Computed values

r2SCAN+rVV10 predicts that the reaction O-Cr(acac)2* + H2O → O-Cr(OH)(acac)* + Hacac (co-reactant's ligand exchange; following O-H* + Cr(acac)3 → O-Cr(acac)2* + Hacac; the grafted Cr is bonded to one O and one OH of the surface) on α-cristobalite SiO2(101) terminated by 4.9 non-geminal single silanol groups per nm² (lateral cell area of 1.63 nm²) (remark: the saddle may be that of another motion) has a d(Cr–O) at the TS (bond formed) of 1.95 angstrom, a TS bond distance H-O, shorter of the two bonds formed in the reaction of 0.98 angstrom, a TS bond distance H-O, longer of the two bonds formed in the reaction of 1.02 angstrom, a TS bond length of the shorter of the two O–H bonds that are cleaved of 1.51 angstrom, a TS bond length of the longer of the two O–H bonds that are cleaved of 2.87 angstrom and a TS bond length of the shorter of the two Cr–O bonds that are cleaved of 1.99 angstrom.